| formula | symmetry | system | method | remark | highest Γ-point phonon frequency [1/cm] |
|---|---|---|---|---|---|
| Ge7C | Amm2, no. 38 | -1.6% biaxial strain in the (001) plane | PET-MAD-S 1.6 (machine-learned potential) | without LO-TO splitting | 554 |
| Ca2BiI | R-3m, no. 166 | - | PET-MAD-S 1.6 (machine-learned potential) | without LO-TO splitting | 199 |
| AgCuAl2Se4 | I-42m, no. 121 | - | PET-OMat-S+D3(BJ) (machine-learned potential) | without LO-TO splitting | 386 |
| LiScTe2 | P-3m1 | - | GAM | without LO-TO splitting | 272 |
| K2NaAgF6 | Fm-3m | on the lattice of K2NaCuF6 | HSE06 | doubtful: the cells may be in different spin or electronic states, so their differences needn't come from the stated change; without LO-TO splitting | 543 |
| Y4AsBiSb2 | Cmmm, no. 65 | - | r²SCAN | without LO-TO splitting | 191 |
| Zn4SSe2Te | R3m, no. 160 | - | r²SCAN | without LO-TO splitting | 315 |
| Ba2SbBr | R-3m | - | r²SCAN | without LO-TO splitting | 114 |
| AlB4N5 | I-4m2, no. 119 | -2% uniaxial strain along [110] | r²SCAN | without LO-TO splitting | 1224 |
| D022 VPd3 | I4/mmm, no. 139 | -2% biaxial strain in the (001) plane | MACE-MPA-0 (machine-learned potential) | without LO-TO splitting | 206 |
| LiTiRuAs | F-43m, no. 216 | - | LDA | without LO-TO splitting | 437 |
| BaMg2Cu2 | I4/mmm, no. 139 | - | r²SCAN | without LO-TO splitting | 244 |
| TiNbRu2 | P4/mmm, no. 123 | +1.2% shear strain between [100] and [001] | HSE06 | without LO-TO splitting | 267 |
| BaSrMgMoO6 | F-43m, no. 216 | at 5 GPa | r²SCAN | without LO-TO splitting | 837 |
| ordered Ca2Sb0.5As0.5 | P4/mmm, no. 123 | - | HSE12 | without LO-TO splitting | 212 |
| In2AlP2N | Cm | - | PBEsol | without LO-TO splitting | 664 |
| Mg2Y | Fd-3m, no. 227 | - | HSE06 | without LO-TO splitting | 334 |
| ordered Pd5Zn0.5Cd0.5 | C2/m, no. 12 | - | r²SCAN | without LO-TO splitting | 218 |
| Ca2AuCu | P4/mmm, no. 123 | - | HSE06 | without LO-TO splitting | 191 |
| PbSi6C | P3m1 | - | r²SCAN | without LO-TO splitting | 616 |
| Sr2Ca2Sb2S | I4/mmm, no. 139 | on the lattice of Sr2Ca2Bi2S | PET-OMat-S (machine-learned potential) | without LO-TO splitting | 374 |
| Rb2PdF3Cl | Amm2, no. 38 | +4.5% shear strain between [001] and [010] | SevenNet-l3i5 (machine-learned potential) | without LO-TO splitting | 463 |
| Pb6SSe5 | C2/m, no. 12 | +1% biaxial strain in the (100) plane | HSE06 | without LO-TO splitting | 164 |
| InGaAl2N4 | I-42m | - | r²SCAN | without LO-TO splitting | 677 |
| YGa | Cmcm, no. 63 | - | r²SCAN+SOC | without LO-TO splitting | 202 |
| CuTlO2 | R-3m, no. 166 | - | HSE06 | without LO-TO splitting | 628 |
| Ru2AuAl3 | Cmmm, no. 65 | - | HSE06 | without LO-TO splitting | 352 |
| Sr3Ag2Mg2P4 | P-3m1 | - | HSE06 | without LO-TO splitting | 345 |
| RbScCdF6 | P312, no. 149 | - | r²SCAN | without LO-TO splitting | 481 |
| AsPO2F6 | P-1, no. 2 | at 2 GPa | r²SCAN+D3(BJ) | without LO-TO splitting | 1206 |
| Ga2BNSb2 | Imm2 | - | PBEsol | without LO-TO splitting | 898 |
| Fe2AlGa3O8 | R-3m, no. 166 | - | r²SCAN | not the ground state; doubtful: the run may have ended in a false, metastable or unconverged electronic or spin state; without LO-TO splitting | 766 |